1. O1-nickel dioxide (P-3m1, trigonal), under +3.38% shear between [11-20] and [1-100]: HSE06+D3 average nearest-neighbor distance 1.837 Å, shortest bond length from Ni to its first coordination sphere 1.837 Å, maximum distance from Ni to its first-shell neighbors 1.857 Å
2. CaFeIrGe2 (I-4m2, tetragonal), ε_biax = -0.75% in the (100) plane: HISS calculated E_gap 0.0 eV
3. Cs2SiH6 (Fm-3m, cubic): HSE06+BSE binding energy E_b of the lowest-energy direct exciton 0.775 eV, n(589 nm) with excitonic effects 1.948
4. Tl2H4AsPO8 (C2, monoclinic): MACE-MPA-0 (machine-learned potential) polycrystalline shear modulus in the Voigt-Reuss-Hill approximation 8.09 GPa, polycrystalline Young's modulus (Hill) 21.31 GPa, ν_H 0.317, longitudinal sound speed in the polycrystalline material 2.579 km s⁻¹, transverse sound velocity v_t of the polycrystalline aggregate 1.335 km s⁻¹, Debye temperature (elastic) 181.3 K
5. KNiRhCl6 (P-31m, trigonal): GGA-PBEsol heat of formation -0.9 eV/atom
6. ordered Sc0.6In0.4N (Immm, orthorhombic), ε_biax = +3% in the (100) plane: r²SCAN calculated E_g^dir 1.183 eV
7. Al6S2OSe6 (Imm2, orthorhombic): LDA CBM effective mass 0.24 m₀
8. Si6C5Sn (P3m1, trigonal): HSEsol calculated E_gap 0.0 eV